Q: What does PBEsol give for Cu2ZnSnO4 [P-3m1]?
A: The mean density of states in a window of roughly ±0.2 eV centred on E_F is 0.563 states/eV per atom and the maximum local spin moment is 0.003 μ_B.

Task: estimate the PET-OMat-S (machine-learned potential) result for GeN4Si2 [P21/m, monoclinic] (under biaxial strain of -0.5% in the (100) plane).
Answer: total energy per atom referenced to zero strain 0.788 meV atom⁻¹ and ⟨σ_∥⟩ (tension positive) -2.202 GPa

Q: What does PET-OMat-S (machine-learned potential) give for TaSiC2 [P3m1]?
A: The lowest optical-branch frequency at the BZ center (negative for an imaginary mode) is 36.11 cm-1.

Task: estimate the SevenNet-l3i5 (machine-learned potential) result for delta-NW (under biaxial strain of +1.6% in the (0001) plane).
Answer: total energy per atom referenced to zero strain 9.624 meV atom⁻¹ and ⟨σ_∥⟩ (tension positive) 8.956 GPa

Q: What does PBE give for O9Sr3Ti2Zr [P4/mmm, tetragonal] (under biaxial strain of +3% in the (001) plane)?
A: The strain perpendicular to the (001) plane is -1.467 %.

Task: estimate the PBE result for Fe5O8Ti [R-3m, rhombohedral] (remark: not the ground state).
Answer: volume 11 Å³ per atom

Task: estimate the SevenNet-l3i5 (machine-learned potential) result for TaNbN2 [P321] (-0.75% uniaxial strain along [1-100]).
Answer: total energy per atom referenced to zero strain 0.498 meV atom⁻¹ and tension-positive uniaxial stress -1.839 GPa

Task: estimate the GLLB-SC result for SnSi3C4 [P3m1] (+2% biaxial strain in the (0001) plane).
Answer: calculated minimum vertical band gap 3.617 eV

Q: What does PBE give for Ba2O6PbSn [P4/mmm, tetragonal] (remark: doubtful: it includes the strain energy of another functional's geometry)?
A: The formation enthalpy is -1.8 eV/atom.

Task: estimate the PBE result for CaO6SrTiZr [F-43m, cubic].
Answer: calculated minimum vertical band gap 2.483 eV

Task: estimate the PBE0 result for F4KNaNi [I4mm, tetragonal].
Answer: calculated band gap E_g 7.1 eV

Task: estimate the TASK result for rock-salt CaSe (ε_[111] = +2.4%, uniaxial).
Answer: calculated minimum vertical band gap 4.250 eV
Experiment gives unstrained CaSe (NaCl type, Fm-3m) a smallest direct gap of 4.9 eV (single crystal, 2 K, direct gap at X point).

Q: What does PBE give for O6Si2Sn [C222, orthorhombic]?
A: The conduction-band effective mass is 0.63 m_0.

Q: What does PBEsol give for body-centered cubic Ru?
A: The volumetric mass density is 12.21 g cm⁻³, the avg. NN distance r_NN is 2.614 angstrom, the cell parameter a is 3.018 angstrom and the mean distance d_avg of the 8 nearest atoms from the Ru site is 2.614 angstrom.
In the lab, Ru (P63/mmc) shows a density of 12.44 g/cm³.

Task: estimate the r2SCAN+rVV10 result for CdGa [Pnma, orthorhombic].
Answer: calculated band gap E_g 0.0 eV

Q: What does r2SCAN give for Ba2SrTi3O9 [Cmmm] (+2% biaxial strain in the (001) plane, other dimensions held)?
A: The avg. NN distance r_NN is 2.167 angstrom, the minimum distance from Ba to its nearest neighbors is 2.832 angstrom and the longest Ba bond length in the first coordination shell is 2.908 angstrom.

Task: estimate the SevenNet-0 (machine-learned potential) result for NbO5Ta [Pmc21, orthorhombic] (ε_[100] = -1.5%, uniaxial).
Answer: total energy per atom referenced to zero strain 2.441 meV atom⁻¹ and tension-positive uniaxial stress -3.907 GPa

Task: estimate the r2SCAN result for LiNiO2 [C2/m] (+4.5% biaxial strain in the (100) plane).
Answer: net magnetic moment μ 0.2 μ_B/atom

Task: estimate the PBEsol result for Al4AsGaP4 [R3m, rhombohedral].
Answer: static dielectric constant 11

Q: What does PBE+D3(BJ) give for AgAu2Ge [P-6m2, hexagonal]?
A: The formation enthalpy is 0.2 eV/atom.

Q: What does GW (G₀W₀@PBE) give for Mo2SSe2Te [P3m1, trigonal]?
A: The calculated minimum vertical band gap is 1.167 eV.

Q: What does r2SCAN give for As2Ga3Sb [I-4m2, tetragonal]?
A: The volume is 25 Å³ per atom.

Task: estimate the AM05 result for Ge4Ni4Pd3Si [I4mm, tetragonal] (under biaxial strain of +2% in the (001) plane).
Answer: mean density of states in a window of roughly ±0.4 eV centred on E_F 0.440 states/eV per atom

Task: estimate the PBE result for ordered Si0.375Ge0.625 [Pm, monoclinic] (biaxially strained by +2% in the (010) plane, cell otherwise fixed).
Answer: total energy per atom referenced to zero strain 9.598 meV atom⁻¹ and ⟨σ_∥⟩ (tension positive) 3.285 GPa